Simulation summary

Formula & Functional & Remark & Reaction energy for dissociation at 0 K [eV] \\
\hline
gas-phase dissociation GeCl4(PMe3)⁺ (in loosely held pieces) → GeCl4⁺ + PMe3 & ωB97M-V//ωB97X-D3(BJ) & not checked against measurements & 4.26 \\
gas-phase dissociation MoO2Cl2(OMe2)⁻ (in loosely held pieces) → MoO2Cl(OMe2) + Cl⁻ & ωB97M-V//ωB97X-D3(BJ) & not checked against measurements & 2.34 \\
Cl⁻ formation from gas-phase OsCl$_3$⁻ by neutral loss of OsCl$_2$ & ωB97M-V//ωB97X-D3(BJ) & not checked against measurements & 2.44 \\
the gas-phase dissociation SnF(OH)3⁺ → Sn(OH)3 + F⁺ & ωB97M-V//ωB97X-D3(BJ) & not checked against measurements & 11.14 \\